Formula, System, Functional, Remark, Result
amorphous SiO2 surface with an OH density of 4.1 nm⁻², "reaction O-H* + MoF6 → O-MoF5* + HF at a full inhibitor layer of bis(dimethylamino)dimethylsilane (bound by SiMe2(NMe2)2 + H* → SiC4H12N* + C2H7N; 2.1 per nm²), less one molecule per cell,, 1.45 nm² periodic slab model", rev-vdW-DF2//r²SCAN+rVV10, not checked against measurements; its electronic state is in doubt; one patch of a glass that a learned potential made; the reference layer relaxed to a lower form; the slab has a lower form, transition-state energy relative to the adsorbed state 1.11 eV
hydroxylated m-ZrO2(-111) with 4.5 × 10¹⁴ bridging OH/cm², "reaction O-H* + Ru(EtCp)(NC4H4) → O-Ru(NC4H4)* + EtCpH (Ru(EtCp)(NC4H4) = (ethylcyclopentadienyl)(pyrrolyl)ruthenium), 1.33 nm² periodic slab model", rev-vdW-DF2//r²SCAN+rVV10, r2SCAN+rVV10 missed its lab check on barriers; a higher saddle may lie on the way, transition-state energy relative to the adsorbed state 1.93 eV; E_TS relative to the separated reactants 0.50 eV
amorphous TiO2 with 4.1 OH per nm², "reaction O-H* + HfCpCl3 → O-Hf(C5H5)Cl2* + HCl (HfCpCl3 = trichloro(cyclopentadienyl)hafnium), 1.46 nm² cell", rev-vdW-DF2//r²SCAN+rVV10, r2SCAN+rVV10 missed its lab check on barriers; one patch of a glass that a learned potential made, transition-state energy relative to the adsorbed state 0.57 eV; E_TS relative to the separated reactants -0.88 eV
"GaAs(110), with one OH on each top Ga and one H on each top As", "etch step *Ga + *AsH2 + HCl(g) → *Ga-Cl + AsH3(g) (HCl turning AsH2 into AsH3; once the site has reacted with 1 HCl), 1.35 nm² cell", rev-vdW-DF2//r²SCAN+rVV10, "not checked against measurements; a barrierless path may exist; a higher saddle may lie on the way; a lower path may exist; a surface atom is also pulled from its site; other bonds change too; the saddle covers only a later part of the step; the surface is metastable, as it has a lower form", intrinsic barrier from the adsorbed state 0.78 eV
"(2×1) Si(100) with Cl on every dimer atom, one each", "etch step (*Si)2(*SiCl)SiCl + HCl(g) → (*Si)(*SiCl)SiCl2 + *SiH (HCl breaking the Si-Si back bond), in-plane supercell area: 1.18 nm2", ωB97M-V//r²SCAN+rVV10 with a CCSD(T) cluster correction, r2SCAN+rVV10 missed its lab check on barriers, "intrinsic barrier from the adsorbed state 1.90 eV; transition state energy with respect to the separated reactants 1.74 eV; E_b,rev 1.59 eV; maximum energy climb along the reaction path, from any state to a later one 1.90 eV"
amorphous HfO2 surface with an OH density of 6.7 nm⁻², "reaction APTES → C9H22NO3Si* + H* (by N-H scission; APTES = (3-aminopropyl)triethoxysilane), 1.19 nm² periodic slab model", ωB97M-V//r²SCAN+rVV10, r2SCAN+rVV10 missed its lab check on barriers; a higher saddle may lie on the way; an unconfirmed saddle; one patch of a glass that a learned potential made, transition-state energy relative to the adsorbed state 1.27 eV; E_TS relative to the separated reactants -0.91 eV
clean Cu(100) surface, "reaction Hf(NEtMe)4 → Hf(NEtMe)3* + NEtMe* (Hf(NEtMe)4 = tetrakis(ethylmethylamido)hafnium), 1.01 nm² periodic slab model", optB88-vdW//r²SCAN+rVV10, r2SCAN+rVV10 missed its lab check on barriers; crowded by its periodic images, transition-state energy relative to the adsorbed state 0.53 eV; E_TS relative to the separated reactants -1.29 eV
amorphous Ta2O5 surface with an OH density of 4.7 nm⁻², "reaction C6H6N* + H2 → aniline + H* at a full inhibitor layer of aniline (bound by aniline + OH* → C6H6N* + H2O; 3.9 per nm²), 1.27 nm² periodic slab model", rev-vdW-DF2//r²SCAN+rVV10, r2SCAN+rVV10 missed its lab check on layers' densities and losses; one patch of a glass that a learned potential made; the slab has a lower form, "transition-state energy relative to the adsorbed state 1.23 eV; E_TS relative to the separated reactants 1.19 eV; reaction energy with the products still adsorbed, referenced to the separated reactants 0.82 eV; energy of the separated products relative to the separated reactants 1.39 eV; desorption energy of the gaseous by-product 0.58 eV"
clean CoSi2(111) terminated by a Si-Co-Si trilayer, "reaction SiMe3(NMe2) → SiMe3* + NMe2* (SiMe3(NMe2) = (dimethylamino)trimethylsilane), 1.10 nm² periodic slab model", optB88-vdW//r²SCAN+rVV10, r2SCAN+rVV10 missed its lab check on barriers, transition-state energy relative to the adsorbed state 1.32 eV; E_TS relative to the separated reactants 0.34 eV
clean Co(0001) surface, "reaction Mo(MeCp)(CO)2(NO) → O* + C8H7MoNO2* (Mo(MeCp)(CO)2(NO) = dicarbonyl(methylcyclopentadienyl)(nitrosyl)molybdenum), 0.84 nm² periodic slab model", RPBE//r²SCAN+rVV10, r2SCAN+rVV10 missed its lab check on barriers; other bonds change too, transition-state energy relative to the adsorbed state 0.88 eV; E_TS relative to the separated reactants 0.54 eV
Si(001)-2x1:H, "reaction BCl3(g) + H* → BCl2* + HCl(g) (exchange with a surface group; the two bonds swap partners) at a surface Ge atom next to Si, 2.36 nm² simulation cell", ωB97M-V//r²SCAN+rVV10, not checked against measurements, "forward reaction barrier from the adsorbed state 1.65 eV; E_TS relative to separated reactants 1.33 eV; ΔE‡_rev (adsorbed products) 1.05 eV; energetic span of the reaction path, desorption included (largest rise from any state to a later one) 1.65 eV"
Mo(110) with a terrace Cl coverage of 3.6 nm⁻², "etch step *MoO2 + *Cl → MoO2Cl(g) (the Mo is an adatom, and takes Cl from the terrace), in-plane supercell area: 1.12 nm2", RPBE//r²SCAN+rVV10, not checked against measurements; a higher saddle may lie on the way, "activation energy 0.32 eV; barrier for the reverse step, starting from the adsorbed products 0.27 eV"
H-passivated Ge(110), "reaction H* + H* → H2(g) (recombinative desorption) at two bonded surface atoms (Ge-H and Sn-H), 1.36 nm² simulation cell", rev-vdW-DF2//r²SCAN+rVV10, r2SCAN+rVV10 missed its lab check on barriers; a higher saddle may lie on the way; the surface rearranged as it relaxed, activation energy 1.64 eV; ΔE‡_rev (adsorbed products) 1.17 eV
"β-Si3N4 (0001) surface with NH2 and NH densities of 6.0 and 6.0 nm⁻², respectively", "reaction Hf-N-H* + TaCl5 → Hf-N-TaCl4* + HCl (next cycle's ligand exchange; following N-H* + HfCl4 → N-HfCl3* + HCl and then N-HfCl3* + NH3 → N-HfCl2(NH2)* + HCl and then N-HfCl2(NH2)* + NH3 → N-HfCl(NH2)2* + HCl and then N-HfCl(NH2)2* + NH3 → N-Hf(NH2)3* + HCl; the grafted Hf is bonded to one N and two NH2 of the surface), 1.50 nm² simulation cell", rev-vdW-DF2//r²SCAN+rVV10, r2SCAN+rVV10 missed its lab check on barriers; a higher saddle may lie on the way; other bonds change too, "forward reaction barrier from the adsorbed state 0.56 eV; energetic span of the reaction path, desorption included (largest rise from any state to a later one) 1.62 eV"
4H-SiC (11-20) surface with the remaining sites H-covered, "reaction H(g) + NH2* → NH* + H2(g) (abstraction by a radical) at a surface Si atom, neighbouring C atom carrying H, lateral cell area 1.07 nm²", RPBE//r²SCAN+rVV10, r2SCAN+rVV10 missed its lab check on barriers, "forward reaction barrier from the adsorbed state 0.34 eV; E_TS relative to separated reactants 0.44 eV; ΔE‡_rev (adsorbed products) 0.40 eV; energetic span of the reaction path, desorption included (largest rise from any state to a later one) 0.44 eV"
amorphous WO3 with 4.1 OH per nm² (a model of tungsten's native oxide), "reaction hexyne → C6H9* + H* (by C-H scission; hexyne = 3-hexyne), 1.46 nm² cell", r²SCAN+rVV10, this method missed its lab check on barriers; a lower path may exist; a spin crossing wasn't calculated; its electronic state is in doubt; one patch of a glass that a learned potential made, transition-state energy relative to the adsorbed state 2.00 eV; E_TS relative to the separated reactants 1.09 eV
SrTiO3 (amorphous), "reaction Sr-O + H2O → Sr-OH + H-O of one molecule with one Sr-O bond, bond with min. E_TS among those tested", r²SCAN on r²SCAN+rVV10 geometries, "barely checked against measurements; a learned potential made the glass; probably about 0.2 eV too low, to judge by coupled cluster on molecules; the search is unsure in glasses with a metal; the attacked bond doesn't fully break", activation energy E_a from the lowest-energy pre-reaction state at the bond 0.03 eV
hexagonal wurtzite ZnO(0001) surface hydroxylated with 5.6 bridge-bonded OH per nm², "reaction O-H* + ZnMe2 → O-ZnMe* + CH4 (first ligand exchange), 1.08 nm² simulation cell", ωB97M-V//r²SCAN+rVV10, r2SCAN+rVV10 missed its lab check on barriers; a higher saddle may lie on the way; the polar slab has an unscreened field; the saddle covers only a later part of the step, activation barrier relative to the start of the reaction pathway 0.65 eV; E_TS relative to separated reactants -0.43 eV; ΔE‡_rev (adsorbed products) 1.02 eV
slab of Ge(110) whose top-layer atoms are each capped with one H, "etch step (*Ge)(*GeH)2GeH + HF(g) + H2O(g) → (*Ge)(*GeH)GeHF + *GeH2 + H2O(g) (HF breaking the Ge-Ge chain bond, with H2O as the proton's relay), lateral cell size: 1.36 nm²", rev-vdW-DF2//r²SCAN+rVV10, r2SCAN+rVV10 missed its lab check on barriers; a lower path may exist, ΔE‡ relative to the adsorbed reactants 1.96 eV; TS energy relative to isolated reactants 1.31 eV; ΔE‡_rev (adsorbed products → TS) 0.97 eV
hydroxylated bixbyite Y2O3(111) (3.1 bridging OH nm⁻²), "reaction O-H* + HfCl4 → O-HfCl3* + HCl (first ligand exchange), 1.94 nm² simulation cell", rev-vdW-DF2//r²SCAN+rVV10, r2SCAN+rVV10 missed its lab check on barriers; a barrierless path may exist; a lower path may exist; the saddle may be that of another motion, forward reaction barrier from the adsorbed state 1.44 eV; E_TS relative to separated reactants -1.68 eV
"amorphous Si2N2O with 1.7 NH2, 3.4 OH and 3.4 NH per nm²", "reaction O-H* + HfCp(NMe2)3 → O-Hf(NMe2)3* + CpH (HfCp(NMe2)3 = (cyclopentadienyl)tris(dimethylamido)hafnium), 1.18 nm² cell", HSE06-D3(BJ)//r²SCAN+rVV10, r2SCAN+rVV10 missed its lab check on barriers; its edge-sharing tetrahedra may be unusually reactive; one patch of a glass that a learned potential made; the slab has a lower form, transition-state energy relative to the adsorbed state 0.99 eV; E_TS relative to the separated reactants -0.07 eV
LaF3(0001), "ligand transfer F* + Si(CH3)4 → CH3* + SiF(CH3)3, which hands CH3 to a top La atom (originally bonded to 9 F), in-plane supercell area: 1.33 nm2", rev-vdW-DF2//r²SCAN+rVV10, r2SCAN+rVV10 missed its lab check on barriers, intrinsic barrier from the adsorbed state 2.13 eV; transition state energy with respect to the separated reactants 1.76 eV
"H-covered GaN(0001), strained by +3.0% in its plane", "reaction H* + H* → H2(g) (recombinative desorption) at two neighbouring top atoms (Ga-H and Ga-H), H on 3 of every 4 surface atoms, 1.11 nm² slab cell", HSE06-D3(BJ)//r²SCAN+rVV10, r2SCAN+rVV10 missed its lab check on barriers, activation energy 2.59 eV; ΔE‡_rev (adsorbed products) 0.31 eV
W(110) with a terrace F coverage of 8.0 nm⁻², "etch step *WF4 + *F → WF5(g) (the W is an adatom, and takes F from the terrace), in-plane supercell area: 1.13 nm2", rev-vdW-DF2//r²SCAN+rVV10, not checked against measurements; a higher saddle may lie on the way, "activation energy 0.83 eV; barrier for the reverse step, starting from the adsorbed products 0.20 eV"
bare TiN(100), "reaction [C5H7O2]* + Ru(tmm)(CO)3 → [C5H7O2]Ru(tmm)(CO)2* + CO (Ru(tmm)(CO)3 = tricarbonyl(trimethylenemethane)ruthenium) at a full inhibitor layer of acetylacetone (enol) (bound by Hacac → C5H7O2* + ½ H2; 3.4 per nm²), less one molecule per cell,, 1.78 nm² cell", rev-vdW-DF2//r²SCAN+rVV10, "not checked against measurements; a structure isn't fully relaxed; from a constrained structure, not a true saddle; its electronic state is in doubt", transition-state energy relative to the adsorbed state 2.66 eV
a-HfF4, "ligand transfer F* + AlCl(CH3)2 → Cl* + AlF(CH3)2, which hands Cl to a top Hf atom (originally bonded to 6 F), in-plane supercell area: 1.39 nm2", RPBE//r²SCAN+rVV10, r2SCAN+rVV10 missed its lab check on barriers; a barrierless path may exist; a ligand has nearly transferred in the adsorbed state; a lower path may exist; much of the barrier may be the way back from a partly reacted state; one site of one small amorphous model, "intrinsic barrier from the adsorbed state 0.89 eV; effective barrier including desorption, defined as the largest rise from any state to a later state 0.89 eV"
Cu2O(100) slab with 5.6 bridge-bonded OH per nm² (native Cu oxide model), "reaction Mo(NtBu)2(NMe2)2 → Mo(NtBu)2(NMe2)* + NMe2* (with further changes of bonds; Mo(NtBu)2(NMe2)2 = bis(tert-butylimido)bis(dimethylamido)molybdenum), 1.43 nm² periodic slab model", optB88-vdW//r²SCAN+rVV10, r2SCAN+rVV10 missed its lab check on barriers; a lower path may exist, transition-state energy relative to the adsorbed state 1.07 eV; E_TS relative to the separated reactants -0.32 eV
otherwise H-terminated diamond (111) surface, "reaction C2H2(g) → C2H2* (addition to dangling bonds; one C atom bonds to each site) at two neighbouring top atoms (bare C and bare C), 0.88 nm² simulation cell", ωB97M-V//r²SCAN+rVV10, r2SCAN+rVV10 missed its lab check on barriers; a spin crossing wasn't calculated; its electronic state is in doubt, "forward reaction barrier from the adsorbed state 0.11 eV; energy barrier of the reverse step 4.66 eV; overall barrier height, largest energy difference between any state and a later, higher one 0.11 eV"
bare C54-phase TiSi2(001), "reaction Ru(chd)(CO)3 → Ru(chd)(CO)2* + CO* (with further changes of bonds; Ru(chd)(CO)3 = tricarbonyl(1,3-cyclohexadiene)ruthenium), 1.57 nm² periodic slab model", optB88-vdW//r²SCAN+rVV10, r2SCAN+rVV10 missed its lab check on barriers; includes a rearrangement of the surface; other bonds change too; the adsorbed molecule has a nearly broken bond; the slab has a lower form, transition-state energy relative to the adsorbed state 0.75 eV
Ta3N5 (amorphous), "reaction Ta-N + H2O → Ta-OH + H-N of one molecule with one Ta-N bond, bond with min. E_TS among those tested", rev-vdW-DF2 on r²SCAN+rVV10 geometries, "barely checked against measurements; a learned potential made the glass; probably about 0.2 eV too low, to judge by coupled cluster on molecules; the search is unsure in glasses with a metal; the molecule may have easier ways to react; the attacked bond doesn't fully break", activation energy E_a from the lowest-energy pre-reaction state at the bond 0.05 eV